Computed values

formula & symmetry & method & inverse screening length [Å⁻¹] \\
\hline
Mg3MoN4 & P-6m2 & a fit to the RPA's screening (on r2SCAN's bands) & 1.42 \\
AlPO$_{4}$ (aluminium phosphate) & No. 121 & a fit to the RPA's screening (on r2SCAN's bands) & 1.41 \\
BeP$_{2}$O$_{6}$ (beryllium metaphosphate) & No. 122 & a fit to the RPA's screening (on r2SCAN's bands) & 1.40 \\